Simulation summary

We ran HSE06 on Be2CuScTe4 (beryllium copper scandium telluride) (space group I-42m, #121) and found that its bulk modulus is 52 GPa. We ran N12 on MgNbRuAl (space group F-43m) and found that its bulk modulus is 156 GPa.